Q: What does r2SCAN with HSE06 band edges give for Er on Sn's site in rutile SnO2 (remark: a further charge may be stable; this method missed its lab check)?
A: The maximum stable charge state, q_max is 0.00 e and the lowest charge state that is stable is -1 e.

Q: What does r2SCAN give for rock salt AlN with Zn on 33.3% of the cation sites and Ta on 16.7% of the cation sites (stress-free, one quasi-random Al24Zn16Ta8N48 cell) (remark: the same calculation in r2SCAN+rVV10 missed its lab check)?
A: The ΔE vs. wurtzite (B4) is 312.1 meV per formula unit.

Q: What does HSE06 give for an O vacancy near the interface of amorphous SiO2 on amorphous InGaZnO4 (model 2) (5.7 Å into the amorphous SiO2 from interface 2, at a site bonded to 2 Si) (remark: one site in one model; a metastable level; not converged with the cell's size; this method missed its lab check; includes rebonding)?
A: The ΔQ between the relaxed geometries of charge states +1 and 0 is 16.6 amu^½ Å.

Task: estimate the ωB97M-V//ωB97X-D3(BJ) result for the reactant complex of the gas-phase reaction MoO2Br2 + C6H5OH → MoO2(OC6H5)Br + HBr (singlet; second reactant: a molecular model of a phenolic hydroxyl; surface modeled: an oxidised carbon mask, or a resist) (remark: not checked against measurements).
Answer: enthalpy relative to the separated reactants at 298 K -32.8 kJ mol⁻¹

Task: estimate the r2SCAN with half a core hole result for an O atom (neighbours Ga at 1.88 Å (which has 4 O), Zn at 1.97 Å (4 O), In at 2.06 Å (4 O); 2.78 Å from the defect) at an O vacancy (charge +2; the missing O was bonded to 3 In and 1 Ga; nearest metals Ga at 2.1 Å, In at 2.3 Å, In at 2.4 Å, In at 2.5 Å and Zn at 3.1 Å) in amorphous InGaZnO₄ (remark: such values missed their lab check; a learned potential made the glass; includes a lasting rearrangement of the glass).
Answer: O K-edge NEXAFS onset shift referenced to the same atom without the defect -0.47 eV and defect-induced shift of the same atom's O K-edge absorption centroid 0.00 eV

Q: What does HISS give for W_Zr in baddeleyite (zirconia) (total magnetic moment 0 μB for q = +2 and 1 μB for q = +1) (remark: this method missed its lab check)?
A: The (2+/+) charge transition level above the VBM is 3.28 eV and the (2+/+) charge transition level below the CBM is 2.86 eV.

Q: What does r2SCAN+rVV10 give for wurtzite AlN with Mg on 8.33% of the cation sites and Ta on 4.17% of the cation sites (stress-free, one quasi-random Al42Mg4Ta2N48 cell, single domain) (remark: not checked against measurements)?
A: The piezoelectric constant e33 is 1.71 C/m2, the piezoelectric constant e31 is -0.60 C/m2, the piezoelectric constant e15 is -0.30 C/m2 and the e31,f piezoelectric coefficient of a substrate-clamped film is -1.19 C/m2.

Task: estimate the r2SCAN-D4//ωB97X-D3(BJ) result for the NH₂⁺ + ReO₂ + 2e⁻ fragmentation channel of gas-phase ReO₂(NH₂) under electron impact (remark: not checked against measurements).
Answer: thermodynamic threshold (T = 0 K) 15.66 eV